rev-vdW-DF2 run on a-SiO₂ with 4.1 surface OH sites per nm², band of the symmetric C-H stretch of CH2 bonded to two C (mixed with the symmetric C-H stretch of CH2 bonded to C and Si; one mode per cell) at the reacting site after the step O-H* + Si(nPr)Cl3 → O-Si(nPr)Cl2* + HCl, cell area 1.5 nm² (remark: such values missed their lab check in r2SCAN+rVV10; one small patch, and a learned potential made the glass; the product may have lower forms) finished: harmonic frequency = 2933 cm-1
HSE06 at r2SCAN's lattice run on diamond cubic Si (Fd3̄m, no. 227), aluminum–fluorine complex (Al_Si–Fᵢ), charge 0, C1 symmetry, local vibrational mode: the only one, an asymmetric Si-F-Al stretch finished: harmonic wavenumber for a supercell of 64 lattice sites with single-k-point sampling = 725 cm-1
PBEsol at r2SCAN's lattice run on Hf1 O2 (Pca2₁, no. 29), silicon–hydrogen complex (Si_Hf–Hᵢ), charge +1, C1 symmetry, local vibrational mode: the 2nd highest of 2, a bend or wag of H across its bond to O finished: harmonic vibrational frequency = 1208 cm-1
RPBE at r2SCAN's lattice run on beta-Si₃N₄, antisite nitrogen on the silicon sublattice (N_Si), charge -3, C1 symmetry, local vibrational mode: the only one found about its light atoms, in a phonon gap (remark: its lab check passed, but had no case like this; further local modes may be missing; may lie within the host's longitudinal optical band) finished: harmonic vibrational frequency = 771 cm-1